[DFT (r2SCAN)] Ti impurity at the hcp-Ru Σ13(31-40)[0001] STGB, substituting for Ru 0.6 Å from the boundary plane, one solute atom per 0.83 nm² (remark: this method missed its lab check): segregation energy from a substitutional site in bulk Ru (negative if bound) = -0.27 eV